optB88-vdW//rev-vdW-DF2 run on TiCl₄ on Al-terminated Al₃Ti(110) with a preadsorbed C₂H₅ density of 5.7 × 10¹⁴ cm⁻², supercell area of 1.4 nm² (remark: the same calculation in rev-vdW-DF2 missed its lab check on clean surfaces) finished: adsorption energy E_ads (negative = bound) = -0.52 eV
ωB97M-V//r²SCAN+rVV10 run on Ti(OiPr)4 adsorbed on Ge(100)-(2×1), with one Cl on each dimer atom, coverage 0.39 × 10¹⁴ cm⁻², molecular state (remark: not checked against measurements) finished: adsorption energy (negative if bound) = -0.82 eV
rev-vdW-DF2 run on Ir(EtCp)(cod) adsorbed on Ir(211) precovered with 7.7 CO per nm², 1.82 nm² cell, cod: 1,5-cyclooctadiene (remark: this method missed its lab check on clean surfaces) finished: adsorption energy E_ads (negative = bound) = -1.88 eV
rev-vdW-DF2//r²SCAN+rVV10 run on NH₂ on AlN(0001) terminated by a 3:1 mix of OH and H₂O on the top Al atoms, coverage 1.00 × 10¹⁴ cm⁻², molecular state (remark: not checked against measurements; the slab has an unscreened polarization field; the surface is metastable, as it has a lower form) finished: adsorption energy (negative if bound) = -0.49 eV